Simulation summary

When In₂AsBi [I4̄2d] is calculated with DFT-LDA (remark: doubtful: it includes the strain energy of another functional's geometry), the formation energy is -0.05 eV/atom.
We ran HSE06 hybrid DFT on LuNb₂Al₄ [I4/mmm] and found that its density of states within about 0.2 eV of the Fermi level is 0.300 states/eV per atom, its shear modulus (Hill average) is 87.74 GPa, its Young's modulus (Hill average) is 213.1 GPa, its elastic constant C11 is 216.0 GPa, its elastic constant C12 is 95.16 GPa and its elastic constant C13 is 61.18 GPa.
As measured, unstrained SrRuO3 (orthorhombic) has a saturation moment per atom of 0.28 μB (low temperature). When SrRuO3 [Imma] (-2% biaxial strain in the (010) plane) is calculated with GGA-PBEsol, the net magnetic moment is 0.32 μB/atom.
We ran r2SCAN meta-GGA on La4CoPdN4 [Cmmm] and found that its volume is 17.6 Å³/atom.
When LaInMgTeSe₂ [Pm] is calculated with GGA-PBEsol, the formation energy is -1.11 eV/atom.
When HfVSe4 [P21/m] (no spin) is calculated with rev-vdW-DF2, the density of states within about 0.4 eV of the Fermi level is 0.573 states/eV per atom and the energy relative to the ferromagnetic start is 56.40 meV per V atom.
We ran HSE06+D3 on CB₄Cl₆O [R3m] (+3% shear deformation between [0001] and [112̄0]) and found that its computed band gap is 5.39 eV.
We ran MS2 on TiCoSi [Pnma] and found that its computed band gap is 0.00 eV.
We ran rMS-RPBEl on NdRh₆Ge₄ [P6̄m2] and found that its density of states within about 0.4 eV of the Fermi level is 0.413 states/eV per atom.
We ran SCAN on LaLiCdAs₂ [P3m1] ((0001)-plane biaxial strain: +1.5%, cell clamped out of plane) and found that its computed band gap is 1.15 eV.
When C₁₈H₁₀Cl₂O₂S₂ [P1̄] (-2.4% uniaxial deformation along [100]) is calculated with DFT-LDA (remark: doubtful), the hole mass (harmonic mean over directions) is 7.989 m_e.
We ran r2SCAN meta-GGA on LaSO [Cmce] (-1.2% biaxial strain parallel to (010)) and found that its mean electron effective mass is 0.67 m_e.
We ran GGA-PBEsol on SrNdPd₂As₂ [Imm2] and found that its volume is 21.7 Å³/atom.
When B₂AsBi [R3m] is calculated with PET-MAD-S 1.6 (machine-learned potential), the elastic constant C44 is 74.97 GPa, the Poisson's ratio (Hill average) is 0.179, the longitudinal speed of sound in a polycrystal is 5.344 km/s, the transverse speed of sound in a polycrystal is 3.342 km/s and the elastic Debye temperature is 425.7 K.
When L10 VRh (-1% uniaxial deformation along [100]) is calculated with HISS, the density of states within about 0.2 eV of the Fermi level is 0.724 states/eV per atom, the mean Fermi velocity is 6.444 10⁵ m/s, the energy relative to the unstrained cell is 1.727 meV/atom and the uniaxial stress, positive in tension is -4.250 GPa.
We ran GGA-PBEsol on Nb₂AlN [P6₃/mmc] and found that its density of states within about 0.2 eV of the Fermi level is 0.287 states/eV per atom.
We ran r2SCAN meta-GGA on CuBC₄N₄ [P4̄3m] (remark: doubtful) and found that its hole mass (harmonic mean over directions) is 3.894 m_e.
When unstrained Fe (γ (fcc), Fm-3m) is measured, the ordered moment is 0.7 μB (for Fe, approximate, metastable γ-Fe at low temperature). We ran PBEsol+SOC on Fe [Fm-3m] (+3.6% shear strain between [001] and [110]) and found that its density of states within about 0.2 eV of the Fermi level is 1.636 states/eV per atom, its largest spin moment on one atom is 0.406 μB and its largest orbital moment on one atom, in size is 0.010 μB.
Experimentally, HgSe (F-43m) has a band gap of 0.0 eV (zero-gap material). We ran PBEsol+D3(BJ) on rock-salt HgSe [Fm-3m] and found that its computed band gap is 0.00 eV.
We ran r2SCAN meta-GGA on In₂GaS [Cmcm] (-1% biaxial strain parallel to (010)) (remark: doubtful) and found that its energy relative to the unstrained cell is 1.488 meV/atom.
We ran TM on Ti₆In₂N [P3̄m1] (remark: doubtful: the average over energy may be far from the value at the Fermi level itself, and can even change the other way) and found that its density of states within about 0.2 eV of the Fermi level is 1.171 states/eV per atom.
When In₂Ga₃AlAs₆ [C222] (-1.5% biaxial strain parallel to (001)) is calculated with GGA-PBEsol, the volume is 24.1 Å³/atom.
We ran r2SCAN meta-GGA on Ag7Cu [P4/mmm] (+2% biaxial strain in the (110) plane) and found that its density of states within about 0.2 eV of the Fermi level is 0.271 states/eV per atom, its energy relative to the unstrained cell is 3.324 meV/atom and its mean in-plane stress, positive in tension is 1.580 GPa.
We ran GGA-PBEsol on WGe₂ [P6₂22] and found that its volume is 15.0 Å³/atom.